[r2SCAN+rVV10] Cs3HgCl5 (I4/mcm): minimum Hg–Cl interatomic distance = 2.50 angstrom, minimum Cs–Cl interatomic distance = 3.34 angstrom
[r2SCAN+U] U2O2Cl5 (Cmmm): shear modulus = 19.3 GPa, modulus of elasticity in tension = 51.0 GPa, negative ratio of transverse to axial strain = 0.32, mass density = 4.70 g cm⁻³, bulk modulus (K) = 40.4 GPa, universal anisotropy index A^U = 17
[DFT (r2SCAN)] BaVO3Cl (Pnma): shear modulus = 27.4 GPa, modulus of elasticity in tension = 70.9 GPa, negative ratio of transverse to axial strain = 0.29, mass density = 4.41 g cm⁻³, bulk modulus (K) = 55.2 GPa, universal anisotropy index A^U = 1.0
[r2SCAN+rVV10] FrNaTe (P4/nmm): m_e* = 0.22 m_e
[r2SCAN+U+rVV10 shifted to the HSE06 gap] V3SeI7 (P1): refractive index at 589 nm in a direction 43° from the a axis = 2.18, principal refractive index at 589 nm (42° from b) = 2.49, n (λ = 589 nm, E at 49° to c) = 2.56
[DFT (r2SCAN)] La2FeRu2 (Immm): mean Bader effective charge Q_B of La = 1.22 e, mean Bader effective charge Q_B of Fe = 0.02 e, mean Bader effective charge Q_B of Ru = -1.23 e
[DFT (r2SCAN)] Bi2O3 (Pm): calculated lowest direct bandgap including spin-orbit interaction = 2.41 eV; vs lab value: Bi2O3 (β, tetragonal, P-421c): band gap = 2.58 eV
[DFT (r2SCAN)] Sc2MnAlC (P4/mmm): perceptual lightness L* = 74, a* = 3, CIELAB yellow-blue coordinate b* = 0.00, CIELAB chroma = 3
[DFT (r2SCAN)] Nb2RuPdSn2 (I-42d): pressure coefficient of the band gap dE_g/dP = 1.9 meV/GPa, calculated bandgap volume deformation potential α_V = -0.30 eV, calculated a_V (lowest direct gap) = 0.18 eV, bulk modulus (K) = 161 GPa
[r2SCAN+rVV10] RaFe2Se3 (Pm): mean Bader effective charge Q_B of Ra = 1.55 e, mean Bader effective charge Q_B of Fe = 0.76 e, mean Bader effective charge Q_B of Se = -1.02 e
[r2SCAN+rVV10] C8H4Cu3IN8 (C2/m): minimum C–H interatomic distance = 1.08 angstrom, N–N nearest-neighbor distance = 1.30 angstrom, minimum C–N interatomic distance = 1.34 angstrom, C–C nearest-neighbor distance = 1.39 angstrom, minimum Cu–N interatomic distance = 1.87 angstrom, minimum Cu–I interatomic distance = 2.69 angstrom
[DFT (r2SCAN)] ordered La2Mg0.5Zn0.5 (P4/mmm): spectral reflectance R(λ) at 450 nm = 63 %, spectral reflectance R(λ) at 550 nm = 66 %, spectral reflectance R(λ) at 633 nm = 64 %, spectral reflectance R(λ) at 650 nm = 63 %
[DFT (r2SCAN)] RbLiTiO3 (Cmcm): electron effective mass along c = 1.2 m_e, electron effective mass m_e* along the a direction = 2.0 m_e, electron effective mass m_e* along the b direction = 17 m_e
[DFT (r2SCAN)] ordered HfAs0.75P0.25 (P-3m1): N(E_F) with SOC = 0.24 per eV per atom
[DFT (r2SCAN)] HfTa2Ga2 (P4/mbm): product of resistivity and electron mean free path along the least favourable axis = 22.9 ×10⁻¹⁶ Ω m²
[hybrid DFT (HSE06)] Ba3HfNb4O15 (P4bm): calculated energy band gap = 3.68 eV
[DFT (r2SCAN)] Zr2Sb (Pnma): product of resistivity and electron mean free path along the least favourable axis = 27.7 ×10⁻¹⁶ Ω m²
[DFT (r2SCAN)] RuRh3Pt4 (C2/m): ω_p = 6.53 eV, square root of the mean-square Fermi velocity = 3.97 ×10⁵ m/s, ρ_0 × λ = 5.02 ×10⁻¹⁶ Ω m², minimum plasma frequency = 6.27 eV, maximum Drude plasma frequency = 6.85 eV, figure of merit ρλ along the optimal transport axis = 4.43 ×10⁻¹⁶ Ω m²
[DFT (r2SCAN)] La2MgAg4Ga3 (P-4m2): abs(C_Q) for Mg = 0.466 MHz, highest-frequency Mg NQR line = 0.140 MHz
[DFT (r2SCAN)] Ir2Ge3 (R-3c), 193Ir nuclear gamma resonance (NGR) spectrum: Ir IS vs. Ir metal = 0.56 mm/s
[hybrid DFT (HSE06)] C11H13BrO2Se (Cc): calculated direct band gap = 3.84 eV, calculated SOC-corrected band gap = 3.78 eV
[DFT (r2SCAN)] Ca2ScO3 (Immm): abs(C_Q) for Sc = 14.4 MHz, highest-frequency Sc NQR line = 3.06 MHz
[r2SCAN+rVV10] Tl3Ce2MnSe6 (C2/m): minimum Mn–Se interatomic distance = 2.77 angstrom, minimum Ce–Se interatomic distance = 2.90 angstrom, minimum Tl–Se interatomic distance = 3.26 angstrom
[DFT (r2SCAN)] Ba4Sb6O19 (I23): abs(C_Q) for Sb = 61.1 MHz, highest-frequency Sb NQR line = 16.8 MHz